Calculated properties

- Li9NS3 (space group Pm-3m): DFT-LDA (remark: doubtful: it includes the strain energy of another functional's geometry) formation enthalpy -1.24 eV/atom
- SiO2 (space group P6322), +2.4% uniaxial strain along [0001]: HSE06 hybrid DFT avg. transverse strain εT -0.897 %
- CuS2Y (space group P2/m): GGA-PBEsol (remark: without LO-TO splitting) maximum zone-center phonon frequency (no LO-TO splitting) 337 1/cm
- MgZn5S2Se4 (space group Cm): optB86b-vdW (remark: doubtful: it includes the strain energy of another functional's geometry) formation enthalpy -0.85 eV/atom
- TeW3 (space group Pm-3n), fixed Nb3Te cell: r2SCAN-L DOS near EF (about ±0.2 eV) 0.683 states/eV per atom
- Cu2GeS2Te (space group Imm2), uniaxial [010] strain of +2%: SevenNet-l3i5 (machine-learned potential) strain energy Es 1.698 meV per atom, axial stress under uniaxial loading (tensile positive) 1.273 GPa
- Ag2CuMg (space group I4/mmm), ε_biax = -2.4% in the (110) plane: HSE06 hybrid DFT volume per atom 16.0 Å^3/atom
- AlB4PSb4 (space group R3m): r2SCAN meta-GGA volume per atom 18.6 Å^3/atom
- B6HfTi2 (space group P6/mmm), fixed HfZr2B6 cell: MS2 DOS near EF (about ±0.2 eV) 0.138 states/eV per atom
- Nb2Ti (space group Cmmm): HSE06 hybrid DFT (remark: without LO-TO splitting) maximum zone-center phonon frequency (no LO-TO splitting) 240 1/cm
- hafnium diselenide (space group R-3m), P = 4 GPa: HSE06+D3 volume per atom 23.3 Å^3/atom
- NiPt3Ta6 (space group Amm2): GGA-PBEsol (remark: doubtful: it relaxed to a cell whose proportions differ from the given one's by over 8%) DOS near EF (about ±0.4 eV) 0.783 states/eV per atom, isotropic shear modulus μ (Hill approximation) 73.32 GPa, Young's modulus (Voigt–Reuss–Hill average) 199.3 GPa, ω_max(Γ) of the simulation cell 184.1 1/cm, enthalpy of mixing ΔH_mix from the I4/mmm end members Ta3Ni2 and Ta3Pt2 0.108 meV per atom, Poisson's ratio (Hill) 0.359
- ordered Al0.75In0.25Se (space group Pm-3m): SOGGA DOS near EF (about ±0.4 eV) 0.435 states/eV per atom, ω_max(Γ) of the simulation cell 191.3 1/cm, enthalpy of mixing ΔH_mix from the Fm-3m end members InSe and AlSe 41.67 meV per atom
- Pt4Ta (space group I4/m): HSEsol DOS near EF (about ±0.2 eV) 0.703 states/eV per atom
- Zr3Te (space group P4/mmm): GGA-PBEsol volume per atom 24.4 Å^3/atom
- La2Nb3Rh4Ta (space group C222): HSEsol+SOC volume per atom 20.4 Å^3/atom
- HfNbRuZn (space group I4/mmm): HSE06 hybrid DFT volume per atom 16.6 Å^3/atom
- AsLaNi (space group I41md), fixed LaPtAs cell: PBEsol+DMFT maximum long-time d-shell magnetic moment in the paramagnetic phase 0.081 μB, largest instantaneous d-electron local moment 0.996 μB, effective mass enhancement 1.244
- N2SSbTi4 (space group P-6m2): DFT-LDA theoretical Eg 0.00 eV
- gallium vanadate (space group Cmcm): GGA-PBEsol isotropically averaged refractive index n(λ → ∞) 2.108
- Ge5C3 (space group Cm), -1% biaxial strain in the (001) plane: r2SCAN meta-GGA (remark: without LO-TO splitting) maximum zone-center phonon frequency (no LO-TO splitting) 918 1/cm
- Cu2Zr (space group P21/m), fixed ZrGe2 cell: GGA-PBEsol lowest Γ-point phonon frequency excluding acoustic modes (imaginary reported as negative) 42.19 1/cm
- Au5In (space group C2/m): r2SCAN meta-GGA volume per atom 18.1 Å^3/atom
- Hf2Se6Sn (space group P-3m1): HSE06+D3(BJ) volume per atom 24.0 Å^3/atom